Simulation summary

formula, space group, theory, cell volume per atom [Å³/atom]
monoclinic AtBr3Cl3Fr3I2, Cm, r²SCAN, 40.4
InGa2BP4, Cm, GFN1-xTB (tight binding), 20.5
LaLi2InO4, P-3m1, SevenNet-0 (machine-learned potential), 16.0
trigonal CGe2Pb2Si, P3m1, PET-MAD-S 1.6 (machine-learned potential), 23.8